Simulation summary

r2SCAN+D3(BJ) predicts that WMoS4 [P-6m2] (ε_[0001] = +0.5%, uniaxial) has a strain energy of 0.017 meV atom⁻¹ and a uniaxial tensile stress (negative in compression) of 0.263 GPa.